Simulation summary

compound, symmetry, functional, result, lab value
Ca5Co3Si4O16, P-1, r2SCAN, crystal density 3.52 g/cm^3; formation energy with respect to competing phases 27 meV atom⁻¹; energy of cohesion 5.98 eV/atom, -
Ca2Mg3Al, R-3m, r2SCAN+rVV10, crystal density 1.92 g/cm^3; formation energy with respect to competing phases 30 meV atom⁻¹; energy of cohesion 2.43 eV/atom; density of states at the Fermi energy 0.60 per eV per atom, -
orthorhombic perovskite CaHfS3, -, r2SCAN+rVV10, crystal density 4.84 g/cm^3; formation energy with respect to competing phases 19 meV atom⁻¹; energy of cohesion 5.69 eV/atom, -
Fe2IrGa, F-43m, r2SCAN+rVV10, crystal density 12.09 g/cm^3; formation energy with respect to competing phases 16 meV atom⁻¹; energy of cohesion 5.38 eV/atom; density of states at the Fermi energy 0.63 per eV per atom, -
BiSiTe3, "R-3, no. 148", r2SCAN+rVV10, crystal density 6.12 g/cm^3; formation energy with respect to competing phases -39 meV atom⁻¹; energy of cohesion 3.20 eV/atom, -
LiYI4, "P2/c, no. 13", r2SCAN, crystal density 4.17 g/cm^3; formation energy with respect to competing phases 39 meV atom⁻¹; energy of cohesion 3.31 eV/atom, -
chalcopyrite-type ZnGeP2, -, r2SCAN, crystal density 4.17 g/cm^3; formation energy with respect to competing phases -42 meV atom⁻¹; energy of cohesion 3.32 eV/atom, density = 4.175 g/cm³ (chalcopyrite)
KLaSiO4, "Pnma, no. 62", r2SCAN, crystal density 4.61 g/cm^3; formation energy with respect to competing phases -32 meV atom⁻¹; energy of cohesion 6.17 eV/atom, -
TlDyTe4, "P4/nbm, no. 125", r2SCAN, crystal density 7.20 g/cm^3; formation energy with respect to competing phases 16 meV atom⁻¹, -
Sr7Cu8VO16, Imm2, r2SCAN+U, crystal density 5.75 g/cm^3; formation energy with respect to competing phases 143 meV atom⁻¹; density of states at the Fermi energy 0.12 per eV per atom, -
Tl4PbTe3, "I4/mcm, no. 140", r2SCAN+rVV10, crystal density 9.00 g/cm^3; formation energy with respect to competing phases -15 meV atom⁻¹; energy of cohesion 2.88 eV/atom, "density = 9.161 g/cm³ (tetragonal, calculated from measured lattice parameters, X-ray)"
Sc2Zr3Ge4, P41212, r2SCAN, crystal density 6.13 g/cm^3; formation energy with respect to competing phases 21 meV atom⁻¹; energy of cohesion 5.42 eV/atom; density of states at the Fermi energy 0.59 per eV per atom, -
FeW23N48, "C222, no. 21", r2SCAN, crystal density 5.58 g/cm^3; formation energy with respect to competing phases 223 meV atom⁻¹; energy of cohesion 6.03 eV/atom, -
V5Ge3C, "P6_3/mcm, no. 193", r2SCAN, crystal density 7.04 g/cm^3; formation energy with respect to competing phases 21 meV atom⁻¹; energy of cohesion 5.20 eV/atom; density of states at the Fermi energy 0.60 per eV per atom, -
Ca7Zr4ReO16, P1, r2SCAN, crystal density 4.86 g/cm^3; formation energy with respect to competing phases 150 meV atom⁻¹; energy of cohesion 6.42 eV/atom, -
Cu2MgZrSe4, I-42m, r2SCAN+rVV10, crystal density 4.89 g/cm^3; formation energy with respect to competing phases 135 meV atom⁻¹; energy of cohesion 4.25 eV/atom, -